r2SCAN run on CdLiRbO2 (C2/m) finished: mean distance from the Rb site to its 8 nearest neighbours = 3.024 Å